HSE06 hybrid DFT predicts that the (001) surface of CsCuBr₃ (No. 20) (CsBr termination above Br, from the bulk band edges) has an electron affinity χ of 4.6 eV.

HSE06 hybrid DFT predicts that the (010) surface of LaCuW2O8 (P-1) (ending in O over O, from the bulk band edges) has an electron affinity χ of 3.6 eV.

HSE06 hybrid DFT predicts that the (10-2) surface of NdNiB5O10 (P21/c) (ending in O over Nd, from the bulk band edges) (remark: 4f levels left out) has an electron affinity χ of 1.6 eV.

HSE06 hybrid DFT predicts that the (011) surface of Ba3Al2As4 (Pnma) (ending in Ba over As, from the bulk band edges) has an electron affinity χ of 2.2 eV.

r2SCAN meta-GGA predicts that the (101) surface of SrMgO₂ (No. 62) (Mg termination above O, from the bulk band edges) has an electron affinity χ of -0.1 eV.

r2SCAN meta-GGA gives the (100) surface of OsSbS (No. 14) (Sb termination above Os, from the bulk band edges) an electron affinity χ of 3.6 eV.

r2SCAN meta-GGA predicts that the (01-1) surface of CuWO₄ (No. 2) (O termination above Cu, from the bulk band edges) has an electron affinity χ of 5.1 eV.

HSE06 hybrid DFT predicts that the (10-110) surface of TlErS₂ (No. 166) (S termination above TlEr, from the bulk band edges) (remark: 4f levels left out) has an electron affinity χ of 3.0 eV.

r2SCAN meta-GGA predicts that the (001) surface of Tm(SeO₃)Cl (No. 62) (Cl termination above O, from the bulk band edges) (remark: 4f levels left out) has an electron affinity χ of 2.9 eV.

HSE06 hybrid DFT predicts that the (11-1) surface of Ag₂HgSnTe₃S (No. 8) (Te termination above Sn, from the bulk band edges) has an electron affinity χ of 4.8 eV.

r2SCAN+U predicts that the (110) surface of CuCoF₄ (No. 65) (F termination above Co, from the bulk band edges) has an electron affinity χ of 6.5 eV.

r2SCAN+rVV10 predicts that the (1110) surface of Mg₂Cd₃TeS₄ (No. 119) (CdS termination above Mg, from the bulk band edges) has an electron affinity χ of 4.2 eV.

r2SCAN+rVV10 gives the (331) surface of vacancy-ordered double perovskite Rb2PdBr6 (Fm-3m) (ending in 2 Br (out of RbBr3) over RbBr (out of RbBr3) and Pd, from the bulk band edges) an electron affinity χ of 6.1 eV.

r2SCAN meta-GGA predicts that the (100) surface of Bi14Mo5O36 (C2) (ending in O over Bi, O and MoO2, from the bulk band edges) has an electron affinity χ of 3.8 eV.

HSE06 hybrid DFT predicts that the (100) surface of Cu₂InAlSeS₃ (No. 1) (S termination above Al, from the bulk band edges) has an electron affinity χ of 4.2 eV.

HSE06 hybrid DFT gives the (10-11) surface of Sr₄RhO₆ (No. 167) (Sr termination above 2 O, from the bulk band edges) an electron affinity χ of 3.2 eV.

r2SCAN meta-GGA predicts that the (110) surface of half-Heusler ThNiSn (ThNiSn termination above ThNiSn, from the bulk band edges) has an electron affinity χ of 3.3 eV.

HSE06 hybrid DFT predicts that the (0001) surface of Ba4Ta2O9 (P63/m) (ending in half a plane of Ba over 3 O, from the bulk band edges) has an electron affinity χ of -1.3 eV.

HSE06 hybrid DFT gives the (100) surface of CsYMo₂O₈ (No. 13) (half a layer of Cs termination above O, from the bulk band edges) an electron affinity χ of 1.0 eV.

HSE06 hybrid DFT gives the (010) surface of Ba₄RuIr₂O₁₀ (No. 36) (2 O termination above 2 Ba and RuIrO₂, from the bulk band edges) an electron affinity χ of 1.8 eV.

HSE06 hybrid DFT gives the (10-10) surface of La₃MnAlS₇ (No. 173) (half a layer of Mn termination above S, from the bulk band edges) an electron affinity χ of 2.4 eV.

r2SCAN meta-GGA gives the (001) surface of AgBi3O2(PO4)2 (P1) (ending in O over BiO, from the bulk band edges) an electron affinity χ of 3.6 eV.

r2SCAN meta-GGA gives the (001) surface of Sr₂PO₃N (No. 62) (Sr termination above 2 O, from the bulk band edges) an electron affinity χ of -1.1 eV.

r2SCAN+rVV10 gives the (001) surface of Hg₂Cd₂ZnTe₅ (No. 119) (half a layer of Hg termination above Te and Hg, from the bulk band edges) an electron affinity χ of 4.5 eV.

HSE06 hybrid DFT gives the (0001) surface of LiSbF₆ (No. 148) (half a layer of Li termination above 3 F, from the bulk band edges) an electron affinity χ of 3.3 eV.

HSE06 hybrid DFT predicts that the (001) surface of YAlO₃ perovskite (2 O termination above O, from the bulk band edges) has an electron affinity χ of 0.2 eV.

r2SCAN+rVV10 predicts that the (100) surface of ordered Cd₀.₂₅Zn₀.₇₅Se (No. 38) (CdZnSe₂ termination above Zn₂Se₂, from the bulk band edges) has an electron affinity χ of 4.3 eV.

HSE06 hybrid DFT gives the (20-1) surface of AlWO₄ (No. 12) (O termination above O and Al, from the bulk band edges) an electron affinity χ of 5.3 eV.

r2SCAN+U predicts that the (111) surface of MnSc₂O₄ (No. 227) (half a layer of Sc termination above Mn, from the bulk band edges) has an electron affinity χ of 0.0 eV.

r2SCAN meta-GGA predicts that the (001) surface of Sr₂V₂O₇ (No. 2) (O termination above O and SrO, from the bulk band edges) has an electron affinity χ of 3.5 eV.

r2SCAN+rVV10 gives the (001) surface of C₁₈H₁₂CuKN₂O₂ (No. 2) (H (out of CH) termination above H, H (out of CH), C, C, C, C (out of CH), 2 H, C, C (out of CH) and CH, from the bulk band edges) an electron affinity χ of 2.5 eV.

r2SCAN meta-GGA predicts that the (101) surface of YCuOTe (P4/nmm) (ending in Y over CuO, from the bulk band edges) has an electron affinity χ of 1.6 eV.